DFT results

Formula  Space group  Functional  Occupied Th 5f band center relative to the valence band maximum [eV]  Te 5s PDOS per atom integrated over occupied states  Occupied Te 5s band center relative to the valence band maximum [eV]  Te 5p PDOS per atom integrated over occupied states  Occupied Te 5p band center relative to the valence band maximum [eV]
Th2RbCs3Te6  #12  r2SCAN+rVV10  -0.95  1.7  -9.91  4.8  -1.37